First-principles data

MACE-MPA-0 (machine-learned potential) predicts that BeCdSe2 in Pna21 has a θ$_{D}$^el of 266.9 K.
hybrid DFT (HSE06) predicts that Cd3Zn3SeTe5 in P3m1 (+3% uniaxial strain along [0001]) has a lattice constant a of 4.395 Å, a cell parameter along the c axis of 22.64 Å, a theoretical density of 5.484 g/cm3, a mean nearest-neighbour (NN) spacing of 2.705 Å, a min. Zn–1NN distance of 2.508 Å and a distance from Zn to its farthest first-shell neighbor of 2.705 Å.